Computed values

crystal; case; theory; remark; result
amorphous In-Ga-Zn oxide (In:Ga:Zn = 3:2:1); "O atom (neighbours Ga at 1.84 Å (which has 4 O), Zn at 2.14 Å (6 O), In at 2.27 Å (5 O), In at 2.31 Å (6 O); 3.29 Å from the defect) at an O vacancy (charge +2; the missing O was bonded to 2 In, 1 Ga and 1 Zn; nearest metals Zn at 2.5 Å, In at 2.8 Å, Ga at 2.8 Å, In at 3.3 Å and In at 3.5 Å), 1 eV broadening, energy scale calibrated to ZnO's measured peak"; LAK with a full core hole on r²SCAN geometries; "such values missed their lab check; a learned potential made the glass; includes a lasting rearrangement of the glass"; "oxygen K-edge photoabsorption onset (defined by σ reaching 0.25 Mb) 531.14 eV; O K-edge XAS centroid (528–548 eV) 538.57 eV; location of the 1st of 3 maxima in the O K-edge absorption cross-section 532.5 eV; O K-edge absorption peak energy (2nd of 3 peaks) 537.7 eV; photon energy at the 3rd of 3 O K-edge absorption maxima 540.3 eV"
amorphous In-Zn oxide (In:Zn = 1:5); "H atom (of a hydroxyl; nearest O at 0.989 and 1.72 Å; its O has Zn at 2.04 Å (which has 4 O), Zn at 2.06 Å (4 O), In at 2.47 Å (6 O)) at interstitial H (charge +1; as a hydroxyl; nearest metals Zn at 2.4 Å, Zn at 2.4 Å, Zn at 2.5 Å, In at 2.7 Å and Zn at 2.7 Å)"; LAK on r²SCAN geometries; "such values missed their lab check, which had only other elements; a learned potential made the glass"; "²H NMR quadrupolar coupling parameter C_Q 0.213 MHz; EFG tensor asymmetry 0.06"